| formula | symmetry | system | method | binding energy of an extra boron atom to the host lattice [eV] | relaxation volume Ω_rel of an interstitial boron atom [Å³] | total magnetic moment of the cell with one extra B atom relative to the pristine cell [Bohr magnetons] |
|---|---|---|---|---|---|---|
| Zr7N8 | P-1 | interstitial B atom | DFT (r2SCAN) | -1.90 | 0.5 | 0.00 |
| Sr5La5CuNi4O20 | P1 | interstitial B atom | DFT (r2SCAN) | 2.55 | 28.0 | 3 |